First-principles data

At the r2SCAN+U level, orthorhombic LiMnO<sub>2</sub> shows a single-crystal elastic constant C11 of 394 GPa, a single-crystal elastic constant C12 of 71.1 GPa, a single-crystal elastic constant C13 of 43.8 GPa, a single-crystal elastic constant C22 of 139 GPa, a single-crystal elastic constant C23 of 61.9 GPa and a single-crystal elastic constant C33 of 234 GPa.